DFT results

Formula; Case; Method; Remark; Result
amorphous HfO2 with 6.7 OH per nm²; "reaction O-[C2H6ClSi]* + HfCl4 → O-HfCl3* + [C2H6ClSi]Cl at a full inhibitor layer of dichlorodimethylsilane (bound by SiMe2Cl2 + H* → SiC2H6Cl* + HCl; 3.3 per nm²), 1.19 nm² cell"; ωB97M-V//r2SCAN+rVV10; "not checked against measurements; one patch of a glass that a learned potential made"; "reaction energy (from the separated reactants to the adsorbed products) -0.10 eV; reaction energy (from the separated reactants to the separated products) 0.58 eV"
TiN(111), with a full layer of O in the places of the next N, and H on one O in three, carrying the product of O-H* + MoO2Br2 → O-MoO2Br* + HBr; reaction MoO2Br* + H2 → MoHO2* + HBr, 0.93 nm² cell; RPBE//r2SCAN+rVV10; "not checked against measurements; a structure isn't fully relaxed"; "reaction energy (from the separated reactants to the adsorbed products) 1.21 eV; reaction energy (from the separated reactants to the separated products) 1.19 eV; desorption energy of the gaseous product -0.02 eV"
amorphous SiO2 with 4.1×10¹⁴ OH/cm²; "reaction Ru(tmm)(CO)3 → Ru(tmm)(CO)2* + CO (Ru(tmm)(CO)3 = tricarbonyl(trimethylenemethane)ruthenium) at a full inhibitor layer of phenol (bound by phenol + OH* → C6H5O* + H2O; 4.1 per nm²), less one molecule per cell,, 1.45 nm² cell"; optB88-vdW//r2SCAN+rVV10; "not checked against measurements; a product has no bond to the surface, and might desorb; one patch of a glass that a learned potential made; the slab has a lower form"; "reaction energy (from the separated reactants to the adsorbed products) 1.31 eV; reaction energy (from the separated reactants to the separated products) 1.71 eV"
Ru(0001) (clean surface); "reaction C6H18NSi2* → CH2* + C5H16NSi2* at a full inhibitor layer of hexamethyldisilazane (bound by SiMe3(NHSiMe3) → Si2C6H18N* + ½ H2; 1.9 per nm²), 1.57 nm² cell"; rev-vdW-DF2//r2SCAN+rVV10; "r2SCAN+rVV10 missed its lab check on layers' densities and losses; the products may lie far above their lowest places"; reaction energy (to the adsorbed products) -0.28 eV